Within r2SCAN+rVV10, CaSnCl4 (C2/m) is found to have a shortest bond length from Ca to its first coordination sphere of 2.736 angstrom and a distance from calcium to the furthest atom in its first coordination sphere of 2.756 angstrom.